Calculated properties

O-site N dopant in amorphous InGaZnO (In/Ga/Zn = 3/1/1), at an O site originally bonded to Zn at 2.07 Å, In at 2.12 Å, In at 2.16 Å, In at 2.22 Å / HSE06 (relaxed in HSE06) (remark: a learned potential made the glass; not checked against measurements, and a related check on crystals missed; the RPA puts such levels lower in energy; one site in one model) / (−/+) CTL below the CBM 0.85 eV
gas-phase dissociation WF5(NHtBu) → WF5 + NHtBu / r2SCAN-D4//ωB97X-D3(BJ) (remark: not checked against measurements) / bond dissociation energy at 0 K 3.42 eV
cubic tungsten (W) (Im-3m), in shear on (123) along [-1-11], other stresses relaxed / PBEsol (remark: not checked against measurements) / critical engineering shear strain at the stress peak 17.5 %
aqueous [Ga(C5H5N)(H2O)5]³⁺, octahedral, singlet, ligand bound by 1 ring N; ligand, in any protonation state: pyridine / ωB97M-V/SMD//B3LYP-D4 with no outer waters / Ga IAO atomic charge 1.38 e / intrinsic atomic orbital charge on the pyridine ligand 0.35 e / IAO charge per coordinated H2O (avg.) 0.25 e / highest IAO charge on any H atom 0.457 e
Mo (Im-3m), Re on Mo's site at the 1/2⟨111⟩ edge dislocation, Burgers vector 1/2⟨111⟩, line along ⟨112⟩, glide plane (110), one defect per 7.7 Å of line / PBEsol (remark: the same calculation in r2SCAN missed its lab check in other metals) / dislocation binding energy E<sub>b</sub> (E<sub>b</sub> > 0 means attraction) 0.28 eV
a-InGaZnO (In:Ga:Zn = 4:1:1), In atom (with a share of the trapped electrons; neighbours O at 2.15, 2.20, 2.26, 2.37 and 2.51 Å; nearest metal Ga at 2.81 Å; 1.71 Å from the defect) at an O vacancy holding one H (charge -1; as H on metal; the missing O was bonded to 3 In and 1 Zn; nearest metals Ga at 1.7 Å, In at 1.7 Å, In at 2.5 Å, In at 2.9 Å and Zn at 3.2 Å) / r2SCAN (remark: not checked against measurements; a learned potential made the glass; metals trap two of the electrons, and in HSE06 such forms are almost never as stable as charge +1; without the cell's charged background, about 0.2 eV higher per unit of positive charge; with the core hole its sign may differ) / initial-state In 1s core-level shift (CLS) from the mean In binding energy in the defect-free film 0.18 eV / initial-state In 1s core-level shift (CLS) from the same atom's binding energy in the pristine structure 0.33 eV
clean InP(110), reaction Mg(C5H5)2(g) → MgC5H5* + C5H5* (dissociative adsorption; MgC5H5 goes to the In atom and C5H5 to the P atom) at two top atoms that surface each other across a trough (bare In and bare P), 1.47 nm² cell / r2SCAN+rVV10 (remark: not checked against measurements) / adsorption energy before reaction (negative if bound) -1.10 eV / ΔE<sub>rxn</sub> from the separated reactants to the product 0.11 eV
polar orthorhombic (Pca21) ZrO2 with Ge on 12.5% of the cation sites, with the dopants filling adjacent cation planes in turn, normal to the polar phase's a axis, stress-free, Zr28Ge4O64 cell, uniform polarization reversal through the tetragonal structure / LDA (remark: the same calculation in r2SCAN+rVV10 missed its lab check; real films switch at far lower fields) / E<sub>c</sub>,int from the path's maximum slope, forward direction 23.2 MV/cm / theoretical intrinsic coercivity from the steepest slope of the polarization-reversal path, backward 19.2 MV/cm
(111)-stacked superlattice of perovskite-structured SrTiO<sub>3</sub> and CaTiO<sub>3</sub>, 3 and 1 cation planes in turn, stress-free, space group P1, pseudocubic axes a ≤ b ≤ c / LDA (remark: the same calculation in r2SCAN+rVV10 missed its lab check; functionals disagree on how polar it is; the cell is polar, so this may be a frozen ferroelectric's response; its symmetry isn't settled; omits the quantum motion that keeps real SrTiO3 non-polar) / polar soft-mode frequency ω<sub>SM</sub> along a 74 cm^-1 / b-axis soft-mode frequency 84 cm^-1 / ω<sub>soft</sub> (E ∥ c) 84 cm^-1 / a-axis soft-mode contribution normalized to the a-axis ionic dielectric constant 0.37 / soft-mode share of the b-axis lattice permittivity 0.19 / proportion of the ionic dielectric response along c arising from the soft phonon 0.16
alpha-cristobalite SiO<sub>2</sub> (101) surface, single silanol coverage 4.9 /nm², reaction O-H* + CoCp2 → O-Co(C5H5)* + CpH (first ligand exchange), 1.63 nm² cell / r2SCAN+rVV10 (remark: not checked against measurements; its electronic state is in doubt) / reaction energy with both reactants and products at infinite separation 0.93 eV / best-site reaction energy including product desorption, from separated reactants to separated products (best of the sites found) 0.54 eV / energy required to desorb the gaseous product 1.30 eV
dissociation of WO<sub>2</sub>I into WO<sub>2</sub> and I in the gas phase / CCSD(T)//ωB97X-D3(BJ) (remark: not checked against measurements; some of this molecule's thresholds have a large triples correction) / bond dissociation energy at 0 K 3.36 eV
gas-phase reaction GaEtCl2 → GaHCl2 + C2H4 / transition-state theory on CCSD(T)//PBE0-D3(BJ) (remark: not checked against measurements) / log10[k∞(200 °C)/s⁻¹] -9.7 / log10[k∞(300 °C)/s⁻¹] -5.7 / log10[k∞(400 °C)/s⁻¹] -3.0
isolated Rh adatom at the A-type step (square microfacet) of Ru(0001) / transition-state theory on PBEsol (remark: the same calculation in r2SCAN+rVV10 missed its lab check on barriers) / terrace site-to-site jump frequency per path at 25 °C 5500 s⁻¹ / terrace site-to-site jump frequency per path at 100 °C 330000 s⁻¹ / terrace site-to-site jump frequency per path at 250 °C 3.4e+07 s⁻¹ / terrace site-to-site jump frequency per path at 400 °C 4.4e+08 s⁻¹
a-InGaZnO (In:Ga:Zn = 10:1:1), O atom (bonded to 4 In; 3.84 Å from the defect) at interstitial H (charge -1; as a hydroxyl; nearest metals In at 2.6 Å, In at 2.6 Å, In at 2.8 Å, In at 2.9 Å and In at 3.0 Å) / LAK on r2SCAN geometries (remark: such values missed their lab check; a learned potential made the glass; it may ionize in a larger cell; metals trap two of the electrons, and in HSE06 such forms are almost never as stable as charge +1; includes a lasting rearrangement of the glass) / electric quadrupole coupling constant C_Q of the O-17 nucleus 3.06 MHz
hydroxyl-terminated α-Al<sub>2</sub>O<sub>3</sub>(0001) (15.3 μ-OH/nm²), band of the symmetric Mo-F stretch of F bonded to Mo (mixed with the Al-O stretch of OH bonded to two Al; bend of OH bonded to two Al; one mode per cell) at the reacting site after the step O-H* + MoF6 → O-MoF5* + HF, 1.4 nm² cell / rev-vdW-DF2 (remark: such values missed their lab check in r2SCAN+rVV10; the product may have lower forms) / harmonic frequency 674 cm^-1
Al-doped Rh(110) (one substitutional dopant, site 4.0 Å below the surface) / rev-vdW-DF2 / Δz of Al from the topmost clean-surface atoms (positive outward) -3.91 angstrom / deviation of the aluminum atom from the regular lattice position 0.04 angstrom / shortest d(Al–Rh) 2.66 angstrom / Bader charge on Al 1.98 e / largest atomic displacement in the host lattice 0.04 angstrom
magnesium- and tin-codoped wurtzite GaN, with 25% and 25% of cation sites occupied, respectively, stress-free, one quasi-random Ga24Mg12Sn12N48 cell / r2SCAN (remark: not checked against measurements) / a-axis lattice parameter 3.309 angstrom / c lattice parameter 5.330 angstrom
gas-phase dissociative ionization e⁻ + Si(vinyl)Cl3 → SiCl3⁺ + C2H3 + 2 e⁻ / ωB97M-V//ωB97X-D3(BJ) (remark: not checked against measurements) / thermodynamic threshold (T = 0 K) 12.11 eV
cubic ruthenium aluminide (RuAl) (Pm-3m), unsupported (110) film with a thickness of 0.42 nm, made, 2 atomic layers, 300 K, current along [001] / PBEsol + non-self-consistent spin-orbit coupling on rescaled r2SCAN geometries (remark: not checked against measurements) / ballistic-limit G/W (chemical potential shift Δμ = -0.2 eV) 5.67 G₀/nm / ballistic-limit G/W (chemical potential shift Δμ = -0.1 eV) 5.66 G₀/nm / ballistic-limit G/W (chemical potential shift Δμ = +0.1 eV) 4.53 G₀/nm / ballistic-limit G/W (chemical potential shift Δμ = +0.2 eV) 4.32 G₀/nm
intermediate of the gas-phase reaction Mo(MeCp)(CO)2(NO) + Si(NH2)4 → Mo(NH2)(CO)2(NO) + Si(NH2)3(cyclo[C(CH3)CHCHCHCH]), singlet, with both the old and the new bonds; second reactant: a molecular model of an amino group; surface modeled: silicon nitride / PBE0-D3(BJ)//ωB97X-D3(BJ) (remark: not checked against measurements) / H<sub>rel</sub> (298 K, separated reactants as zero) 117.5 kJ/mol
CH<sub>3</sub>CH(CH)NC(CH<sub>3</sub>)O* + O* -> CH<sub>3</sub>CH(C)NC(CH<sub>3</sub>)O* + OH* on Co (0001) / RPBE//rev-vdW-DF2 / E<sub>a</sub> relative to separately adsorbed reactants 1.27 eV
Cl-covered Ge(111), reaction SiH2(g) + Cl* → SiH2Cl* (insertion in a surface bond) at a surface Ge atom, 1.25 nm² cell / r2SCAN+rVV10 (remark: not checked against measurements; a structure isn't fully relaxed) / adsorption energy before reaction (negative if bound) -0.42 eV
amorphous phase of InGaZnO<sub>4</sub> (270 K/ps quench), H atom (of a hydroxyl; nearest O at 0.990 and 1.85 Å; its O has Zn at 1.96 Å (which has 4 O), Zn at 1.99 Å (4 O), Zn at 2.16 Å (5 O)) at an O vacancy holding two H (charge +2; as one H on metal and a hydroxyl; the missing O was bonded to 2 Ga and 1 Zn; nearest metals Ga at 1.8 Å, Zn at 1.9 Å, Ga at 2.4 Å, In at 2.8 Å and Zn at 3.6 Å) / LAK on r2SCAN geometries (remark: such values missed their lab check, which had only other elements; a learned potential made the glass; includes a lasting rearrangement of the glass) / ²H NMR quadrupolar coupling parameter C_Q 0.219 MHz / electric field gradient asymmetry parameter 0.03
m-HfO<sub>2</sub>(-111)-supported Al_3 cluster (bare support), lowest form found, unreacted with the surface / r2SCAN+rVV10 (remark: this method missed its lab check; rests on an intact structure that is metastable against reacting with the surface) / −E<sub>form</sub> per atom of the adsorbed cluster, relative to isolated adatoms (positive = stable) 0.32 eV / E_(N−1) + E<sub>1</sub> − E<sub>N</sub> (adsorbed clusters and isolated adatom) 0.74 eV
Cu (Fm-3m), P on Cu's site at the extrinsic stacking fault on (111) / r2SCAN (remark: this method missed its lab check) / change in fault energy per 1% of sites, estimated for a dilute random solid solution -13.9 mJ/m²
gas-phase abstraction Ru(cymene)(chd) + OH → Ru(cyclo[C(C(CH3)2)CHCHC(CH3)CHCH])(chd) + H2O, chd: 1,3-cyclohexadiene, cymene: p-cymene / ωB97X-D3(BJ) / Δ<sub>r</sub>S(298 K, 1 bar) 23.9 J/(mol K) / ΔZPE_rxn -3.8 kJ/mol
SiGe (F-43m), recoiling Si atom, bonded to 4 Ge, 144-atom cell at 0 K, kicked along [1 1 0.17], 28° from pointing at a bonded neighbour, on a line that passes 0.5 Å from the Si atom 3.9 Å ahead, one trajectory after a recoil of 22.6 eV / r2SCAN (remark: not checked against measurements) / trajectory maximum of E<sub>pot</sub> − E<sub>pot</sub>(perfect crystal) 17.65 eV
anatase cell of 8 TiO<sub>2</sub> units with 1 In and 1 P occupying Ti positions, lowest arrangement found, stress-free, space group Cm, the ideal anatase cell's axes a ≤ b / r2SCAN+rVV10 (remark: this method missed its lab check; the cell is polar, so this may be a frozen ferroelectric's response) / polar soft-mode frequency ω<sub>SM</sub> along a 98 cm^-1 / b-axis soft-mode frequency 293 cm^-1 / ω<sub>soft</sub> (E ∥ c) 233 cm^-1 / a-axis soft-mode contribution normalized to the a-axis ionic dielectric constant 0.12 / soft-mode share of the b-axis lattice permittivity 0.34 / proportion of the ionic dielectric response along c arising from the soft phonon 0.27
cubic zinc sulfide (ZnS) (F-43m), intrinsic-type stacking fault on the (111) plane, under 3% tensile strain along the plane's normal, counting the work against that constant stress / PBEsol on r2SCAN geometries (remark: not checked against measurements) / fault energy per unit area 7.0 mJ/m²
c-silicon, substitutional Y dopant, charge -1, Y relaxed off the site, no free-carrier scattering, 1e20 defects/cm³ / HSE06 (partly with r2SCAN force constants) + T-matrix and Boltzmann transport (remark: the same calculation in r2SCAN missed its lab check on dopants that give free carriers; from a small supercell, whose images affect the defect strongly; rough, as an atom is too loosely held to be harmonic) / mean phonon-defect scattering rate at 1 THz (mass perturbation only) 0.14 ns⁻¹ / mean phonon-defect scattering rate at 1.5 THz (mass perturbation only) 0.86 ns⁻¹ / mean phonon-defect scattering rate at 2 THz (mass perturbation only) 3.9 ns⁻¹ / mean phonon-defect scattering rate at 3 THz (mass perturbation only) 110 ns⁻¹ / mean phonon-defect scattering rate at 4 THz (mass perturbation only) 92 ns⁻¹ / mean phonon-defect scattering rate at 6 THz (mass perturbation only) 49 ns⁻¹
tetragonal Hf<sub>2</sub>CuSb<sub>3</sub> (P-4m2), r2SCAN structure / r2SCAN + spin-orbit coupling + Boltzmann transport with a constant mean free path (remark: the same calculation in r2SCAN missed its lab check; a component's sign depends on the scattering that is assumed; so anisotropic that a polycrystal's value can lie far from the mean) / weak-field ordinary Hall coefficient at 295 K with the magnetic field along the a axis -1.19 ×10⁻¹⁰ m³/C / low-field ordinary R<sub>H</sub> (295 K, H ∥ c) 2.48 ×10⁻¹⁰ m³/C / ordinary R<sub>H</sub> at 295 K (low-field limit, directional average, negative if electron-like) 0.031 ×10⁻¹⁰ m³/C
tetragonal vanadium trialuminide (VAl<sub>3</sub>) (I4/mmm), (100)-oriented surface, axes: 3.8 × 3.8 × 8.3 Å / optB88-vdW//rev-vdW-DF2 (remark: not checked against measurements) / E<sub>surf</sub> 1.9 J m-2